Simulation summary

When an O atom (bonded to 4 Zn; 3.00 Å from the defect) at interstitial H (charge +1; as a hydroxyl; nearest metals Zn at 2.3 Å, Zn at 2.4 Å, Zn at 2.6 Å, Zn at 2.7 Å and Zn at 2.8 Å) in indium zinc oxide (amorphous, 1 In per 5 Zn) is calculated with LAK on r²SCAN geometries (remark: such values missed their lab check; a learned potential made the glass; includes a lasting rearrangement of the glass), the C_Q(¹⁷O) is -1.94 MHz.
When an O atom (bonded to 1 In and 3 Zn; 2.82 Å from the defect) at interstitial H (charge -1; as H on metal; nearest metals Zn at 1.6 Å, Zn at 1.9 Å, In at 2.0 Å, Zn at 2.2 Å and In at 3.4 Å) in amorphous In-Ga-Zn oxide (In:Ga:Zn = 5:1:6) is calculated with r²SCAN (remark: such values missed their lab check; a learned potential made the glass; usually not the lowest form at this charge), the C_Q(¹⁷O) is -1.34 MHz and the electric field gradient asymmetry parameter is 0.78.
We ran HSE06 on r²SCAN geometries on an O atom (bonded to 1 Ga and 2 Zn; 3.30 Å from the defect) at an O vacancy (charge 0; the missing O was bonded to 4 Zn; nearest metals Zn at 1.3 Å, Zn at 1.7 Å, Zn at 1.8 Å, Zn at 2.9 Å and Zn at 3.5 Å) in gallium zinc oxide (amorphous, 1 Ga per 5 Zn) (remark: such values missed their lab check; a learned potential made the glass) and found that its C_Q(¹⁷O) is 5.23 MHz.
We ran r²SCAN with semicore states on an O atom (bonded to 3 In and 1 Ga at 1.90 to 2.30 Å) in indium gallium oxide (amorphous, 2 In per 1 Ga) (melt-quench model no. 5, without defects) (remark: such values missed their lab check; a learned potential made the glass) and found that its C_Q(¹⁷O) is 3.25 MHz.
We ran LAK on r²SCAN geometries on an O atom (bonded to 2 Ga and 1 Zn; 3.81 Å from the defect) at interstitial H (charge -1; as a hydroxyl; nearest metals Zn at 2.6 Å, Zn at 2.7 Å, Ga at 2.7 Å, In at 2.8 Å and Ga at 2.9 Å) in a-InGaZnO (In:Ga:Zn = 1:3:2) (remark: such values missed their lab check; a learned potential made the glass; metals trap two of the electrons, and in HSE06 such forms are almost never as stable as charge +1; the sign means little, as η is near 1) and found that its C_Q(¹⁷O) is 4.98 MHz.
When an O atom (bonded to 1 In, 1 Ga and 2 Zn; 2.68 Å from the defect) at an O vacancy holding one H (charge +1; as H on metal; the missing O was bonded to 1 In, 1 Ga and 2 Zn; nearest metals In at 2.0 Å, Zn at 2.1 Å, Zn at 2.3 Å, Ga at 2.5 Å and In at 3.6 Å) in a-InGaZnO (In:Ga:Zn = 3:2:1) is calculated with LAK on r²SCAN geometries (remark: such values missed their lab check; a learned potential made the glass; includes a lasting rearrangement of the glass), the C_Q(¹⁷O) is -3.88 MHz.
When an O atom (bonded to 2 In and 1 Ga; 3.87 Å from the defect) at interstitial H (charge +1; as a hydroxyl; nearest metals Ga at 2.2 Å, Ga at 2.4 Å, Ga at 2.7 Å, Ga at 2.7 Å and Ga at 2.8 Å) in indium gallium oxide (amorphous, 1 In per 2 Ga) is calculated with r²SCAN (remark: such values missed their lab check; a learned potential made the glass; includes a lasting rearrangement of the glass), the C_Q(¹⁷O) is 3.62 MHz and the electric field gradient asymmetry parameter is 0.21.
When an O atom (bonded to 4 In at 2.11 to 2.30 Å) in amorphous In-Zn oxide (In:Zn = 2:1) (defect-free, quenched sample 4) is calculated with r²SCAN with semicore states (remark: such values missed their lab check; a learned potential made the glass), the C_Q(¹⁷O) is 4.35 MHz.